According to HSE06, a vacant As site near the interface of Al₂O₃ with As-terminated GaAs(001) (9.4 Å into the GaAs from interface 1, the upper As-terminated (001) face of GaAs against Al2O3, at a site bonded to 4 Ga) (remark: one site in one model; one charge is only metastable; this method missed its lab check) has a trap energy E_T − E_V for the +3/+1 transition, with respect to the GaAs valence band of -0.08 eV, a trap level (+3/+1) below E_C of GaAs of 1.33 eV, a Fermi level above the amorphous Al₂O₃ VBM at which charge states +3 and +1 have equal formation energy of 3.84 eV, a separation between the amorphous Al₂O₃ conduction-band edge and the +3/+1 trap level, E_C − E_t of 1.60 eV, a trap energy E_T − E_V for the +2/+1 transition, with respect to the GaAs valence band of -0.28 eV and a trap level (+2/+1) below E_C of GaAs of 1.53 eV.